Simulation summary

Task: estimate the r²SCAN+rVV10 result for La,V-codoped polar orthorhombic HfO$_2$ (Pca2₁) with 9.38% La and 9.38% V on the cation sites (stress-free, one SQS (Hf$_{26}$La$_3$V$_3$O$_{64}$), homogeneous switching, polar layers become spacers and spacers become polar) (remark: not checked against measurements; the polar phase is strongly distorted).
Answer: ferroelectric switching barrier 42.5 meV per formula unit, energy difference between the reversed and initial states at fixed dopant positions 11.6 meV per formula unit and spontaneous polarization P$_s$ (half the switched charge along c) 40.5 μC/cm²

Q: What does PBEsol on HSE06 geometries give for the gallium-nitrogen pair (Ga$_\text{Al}$–N$_\text{O}$) in α-alumina [R$\bar{3}$c] (charge +2, spin 1/2, about C1 symmetry, nucleus: Al with 5 O at 1.84 to 1.96 Å and 1 N at 2.10 Å, 2.1 Å from the atom with the most spin) (remark: the isotropic part lacks core polarization)?
A: The isotropic hyperfine parameter a for ²⁷Al is -11.7 MHz and the ²⁷Al anisotropic hyperfine constant b (A∥ = a + 2b) is 2.03 MHz.